Computed values

Task: estimate the optB88-vdW on rev-vdW-DF2 geometries result for an ordered monolayer of the phosphonic acid C6H7O3P (R-PO(OH)2 → RPO3H* + ½ H2, R = phenyl) on clean copper (110) surface (remark: not checked against measurements; a thicker slab binds a little more weakly; a small difference, which magnifies errors).
Answer: reaction energy per additional molecule as coverage goes from 3.19 to 3.72 nm⁻² (negative if favourable) -3.6 eV